DFT results

compound & symmetry & case & method & remark & result \\
\hline
francium potassium niobium oxide FrK$_2$NbO$_4$ & I$\bar{4}$2m & neutral vacant francium site, 32-atom simulation cell & GGA-PBEsol & - & net magnetic moment of the simulation cell (spin only) 1 μ_B; maximum spin magnetic moment on a single atom 0.068 μ_B \\
NbFeLaBaO$_6$ & I$\bar{4}$ & nitrogen replacing oxygen (6-fold site), substitution level 1/24 & HSEsol & - & net magnetic moment of the simulation cell (spin only) 17 μ_B; maximum spin magnetic moment on a single atom 4.111 μ_B \\
HfCrAlC & P-6m2 & neutral Al interstitial, 32-atom cell & GGA-PBEsol & doubtful & net magnetic moment of the simulation cell (spin only) 9.429 μ_B \\
strontium tin oxide Sr$_2$SnO$_4$ & Cmce & rhenium replacing tin, substitution level 1/4 & PBEsol+SOC & doubtful: the moment doesn't fit the electron count, so bands are partly filled on this k-mesh & net magnetic moment of the simulation cell (spin only) 2.887 μ_B; maximum spin magnetic moment on a single atom 2.103 μ_B; largest absolute orbital contribution to an atom's magnetic moment 0.101 μ_B \\
yttrium silver tungsten oxide YAgW$_2$O$_8$ & C2/m & neutral antisite silver on the tungsten sublattice (4-fold site), 24-atom simulation cell & N12 & - & net magnetic moment of the simulation cell (spin only) 0.999 μ_B; maximum spin magnetic moment on a single atom 0.227 μ_B \\
WMoSe3Te & P-6m2 & As substituting for Se (site 2 of 3), 1 in 18 & r2SCAN+rVV10 & doubtful & net magnetic moment of the simulation cell (spin only) 0.221 μ_B; maximum spin magnetic moment on a single atom 0.038 μ_B \\
EuMg2H6 & P4/mmm & Pb substituting for Mg, 1 in 8 & PBEsol+U & - & net magnetic moment of the simulation cell (spin only) 28 μ_B; maximum spin magnetic moment on a single atom 6.712 μ_B \\
bismuth indium oxide BiInO$_3$ & Pnma & cadmium replacing bismuth, substitution level 1/8 & r²SCAN & - & net magnetic moment of the simulation cell (spin only) 1 μ_B; maximum spin magnetic moment on a single atom 0.065 μ_B \\
RbSnBi & P63mc & Al substituting for Sn, 1 in 8 & r²SCAN & doubtful: the moment doesn't fit the electron count, so bands are partly filled on this k-mesh & net magnetic moment of the simulation cell (spin only) 0.778 μ_B; maximum spin magnetic moment on a single atom 0.187 μ_B \\
Mo$_3$WS$_6$Te$_2$ & P$\bar{6}$m2 & neutral molybdenum self-interstitial, 36-atom simulation cell & r2SCANh & doubtful: the cells may differ in a second way, such as a distortion that only some of them made, so their differences needn't come from the stated change & net magnetic moment of the simulation cell (spin only) 2 μ_B; maximum spin magnetic moment on a single atom 0.817 μ_B \\
CdRb$_2$Cl$_2$Br$_2$ & I4/mmm & selenium replacing bromine, substitution level 1/10 & PBEsol+D3 & - & net magnetic moment of the simulation cell (spin only) 1 μ_B; maximum spin magnetic moment on a single atom 0.836 μ_B \\
Ga4Al4N7P & Cm & neutral Al vacancy (site 2 of 4), 32-atom cell & r2SCAN+D4 & doubtful: a label or description may not fit the structure that was computed & net magnetic moment of the simulation cell (spin only) 0.375 μ_B; maximum spin magnetic moment on a single atom 0.275 μ_B \\